{"compound": "beta-Ga2O3", "space_group": "C2/m, monoclinic", "system": "calcium substitutional on gallium adjacent to an iron substitutional on gallium (CaGa–FeGa), charge -1, spin 5/2, on the Ga site with 6 O at a mean 2.00 Å and the Ga site with 6 O at a mean 2.00 Å, about C1 symmetry, nucleus: Ca with 6 O at 2.16 to 2.31 Å, part of the defect, 3.08 Å from the atom with the most spin", "method": "HSE06", "quadrupole coupling eQVzz/h of ⁴³Ca [MHz]": -2.83, "field-gradient asymmetry η": 0.08, "net spin on the atom (in its Voronoi cell) [electrons]": 0.000, "net s spin on the atom (in its PAW sphere) [electrons]": 0.001, "net d spin on the atom (in its PAW sphere) [electrons]": -0.001}